Computed values

HfRuTiSi2 [I-4m2]; r²SCAN; density of states within about 0.2 eV of the Fermi level 0.530 states/eV per atom; shear modulus (Hill average) 59.84 GPa; Young's modulus (Hill average) 161.5 GPa; elastic constant C11 233.0 GPa; elastic constant C12 142.3 GPa; elastic constant C13 139.8 GPa
Y3Pd2Al [P4/mmm, tetragonal]; r2SCAN+SOC; density of states within about 0.2 eV of the Fermi level 0.553 states/eV per atom
VGe [P2_13, cubic], on the lattice of TaGe; LAK; density of states within about 0.2 eV of the Fermi level 0.605 states/eV per atom
Hf5Ga2C3 [R-3m, rhombohedral], at 8 GPa; PBEsol; density of states within about 0.2 eV of the Fermi level 0.236 states/eV per atom
HfTaNi6 [P-6m2, hexagonal]; r2SCAN+rVV10; density of states within about 0.2 eV of the Fermi level 0.424 states/eV per atom
IrRh2 [I4/mmm, tetragonal]; MS2; density of states within about 0.2 eV of the Fermi level 1.031 states/eV per atom; mean Fermi velocity 5.833 10⁵ m/s
vanadium digermanide [I4/mmm, tetragonal]; TASK; density of states within about 0.2 eV of the Fermi level 0.388 states/eV per atom; mean Fermi velocity 5.468 10⁵ m/s
TiAl3-type Pd3In [I4/mmm], +1% biaxial strain in the (110) plane; LDA; density of states within about 0.2 eV of the Fermi level 0.448 states/eV per atom; mean Fermi velocity 5.913 10⁵ m/s; energy relative to the unstrained cell 2.210 meV/atom; mean in-plane stress, positive in tension 2.324 GPa
Zr2Cr3Ir [R-3m, rhombohedral], on the lattice of Zr2V3Ir; r²SCAN; density of states within about 0.2 eV of the Fermi level 1.186 states/eV per atom
SrPbFeTaO6 [F-43m, cubic]; PBEsol (remark: not the ground state); density of states within about 0.2 eV of the Fermi level 0.151 states/eV per atom; spin polarisation near the Fermi level 12.92 %; largest spin moment on one atom 3.870 μB
Ba2RuRhGe2 [P-4m2, tetragonal], +1% uniaxial strain along [100]; vdW-DF-C09; density of states within about 0.2 eV of the Fermi level 0.569 states/eV per atom; energy relative to the unstrained cell 0.747 meV/atom; uniaxial stress, positive in tension 0.971 GPa
LiNi2P2 [I4/mmm, tetragonal], +3% biaxial strain in the (001) plane; SG4; density of states within about 0.2 eV of the Fermi level 0.494 states/eV per atom; energy relative to the unstrained cell 12.94 meV/atom; mean in-plane stress, positive in tension 5.484 GPa
FeSc3N [Pm-3m, cubic]; LDA; density of states within about 0.2 eV of the Fermi level 0.998 states/eV per atom; spin polarisation near the Fermi level -6.65 %; largest spin moment on one atom 1.808 μB
CaLaNiCu [Amm2, orthorhombic]; HSE06; density of states within about 0.2 eV of the Fermi level 0.594 states/eV per atom; mean Fermi velocity 3.983 10⁵ m/s
ordered Si0.5Sn0.5 [Amm2, orthorhombic]; TM; density of states within about 0.2 eV of the Fermi level 0.106 states/eV per atom
MgHfIr2 [Fm-3m, cubic]; r2SCAN+rVV10; density of states within about 0.2 eV of the Fermi level 0.064 states/eV per atom
GeSiCSn [P3m1, trigonal]; PBEsol; density of states within about 0.2 eV of the Fermi level 0.071 states/eV per atom
MoV4 [I4/m, tetragonal], on the lattice of MoFe4; r²SCAN; density of states within about 0.2 eV of the Fermi level 1.187 states/eV per atom
rutile TaO2 [P42/mnm]; LDA (VWN); density of states within about 0.2 eV of the Fermi level 0.411 states/eV per atom
Co5IrNi3 [P31m]; r²SCAN; density of states within about 0.2 eV of the Fermi level 0.857 states/eV per atom; spin polarisation near the Fermi level -64.00 %; largest spin moment on one atom 1.957 μB
Ta2Mo3Ni [R-3m, rhombohedral], on the lattice of Ta2V3Ni; HSE06; density of states within about 0.2 eV of the Fermi level 0.861 states/eV per atom
Cu3Si2 [R-3m, rhombohedral], +2.25% shear strain between [0001] and [1-100]; PBEsol; density of states within about 0.2 eV of the Fermi level 0.269 states/eV per atom; energy relative to the unstrained cell 1.248 meV/atom; shear stress 1.438 GPa
LuPdCuSn [F-43m, cubic]; HSE12s; density of states within about 0.2 eV of the Fermi level 0.236 states/eV per atom; mean Fermi velocity 7.837 10⁵ m/s; shear modulus (Hill average) 32.70 GPa; Young's modulus (Hill average) 89.04 GPa; elastic constant C11 129.4 GPa; elastic constant C12 96.14 GPa
ordered RuAl0.5Ga0.5 [P4/mmm, tetragonal]; HSE12; density of states within about 0.2 eV of the Fermi level 0.617 states/eV per atom; mean Fermi velocity 5.600 10⁵ m/s; shear modulus (Hill average) 118.4 GPa; Young's modulus (Hill average) 303.9 GPa; elastic constant C11 401.4 GPa; elastic constant C12 136.4 GPa
VZrCN [I4_1md, tetragonal], on the lattice of VNbCN; mBEEF; density of states within about 0.2 eV of the Fermi level 0.516 states/eV per atom
TiMoCu6 [P4/mmm, tetragonal]; vdW-DF-cx; density of states within about 0.2 eV of the Fermi level 0.554 states/eV per atom
L12 Pt3Pb [Pm-3m, cubic]; revTPSS; density of states within about 0.2 eV of the Fermi level 0.297 states/eV per atom; mean Fermi velocity 3.029 10⁵ m/s
Ta2W7 [P-3m1]; HSE06; density of states within about 0.2 eV of the Fermi level 0.281 states/eV per atom
IrRh4Al5 [P4/m]; LDA; density of states within about 0.2 eV of the Fermi level 0.303 states/eV per atom
Ni2CuIn [P4/mmm]; OFR2; density of states within about 0.2 eV of the Fermi level 0.355 states/eV per atom
Ti4Ta4CrMo [P-1]; HSE06; density of states within about 0.2 eV of the Fermi level 0.837 states/eV per atom
ordered In0.25Ga0.75P0.25Sb0.75 [P3m1, trigonal], -3% uniaxial strain along [1-100], other dimensions held; PBEsol+D3(BJ); density of states within about 0.2 eV of the Fermi level 0.090 states/eV per atom